Calculated properties

compound & space group & case & theory & result \\
\hline
NbWSe$_4$ & P-6m2 & vanadium-for-W substitution, 1 in 4 & rVV10 & substitution energy -0.3 eV \\
LiAsSe$_2$ & C2/m & (110) surface, 10.9 Å film & optB86b-vdW & electron affinity 4.7 eV \\